Simulation summary

1. bare GaN(0001)-2×2 surface with Ga adatoms, reaction N2H4(g) → N2H3* + H* (dissociative adsorption; N2H3 goes to the Ga rest atom and H to the Ga adatom) at an adatom and the nearest rest atom (bare Ga and bare Ga), 1.05 nm² cell: r²SCAN+rVV10 d_N-Ga (new bond, final state) 1.87 Å, d_H-Ga (new bond, final state) 1.83 Å